Calculated properties

According to r2SCAN+rVV10, Bi_1 on Ag(100) has a distance to the nearest Ag atom (at its lowest site) of 2.82 Å, a height above the clean surface's outermost atom (at its lowest site) of 1.89 Å, a Bader charge (at its lowest site) of 0.08 e and a magnitude of its Hirshfeld spin moment (at its lowest site) of 0.00 μB.